YAG (Y3Al5O12) (Ia-3d), interstitial Mg by HSE => nearest-neighbor Mg-O distance (charge state +2) 1.84 angstrom, nearest-neighbor Mg-O distance (charge state +1) 1.84 angstrom